Crystal	Case	Functional	Remark	BDE at 298 K [kJ/mol]	Entropy of reaction at 298 K and 1 bar [J/(mol K)]
gas-phase reaction In(dmp) → In + dmp	dmp: 3-dimethylaminopropyl	PBE0-D3(BJ)	not checked against measurements; spin-orbit coupling is treated only roughly	231.9	143